Q: What does SCAN+rVV10 give for Ca₂Pt₇GaSi₃ (No. 119)?
A: The DOS near EF (about ±0.4 eV) is 0.262 states/eV per atom.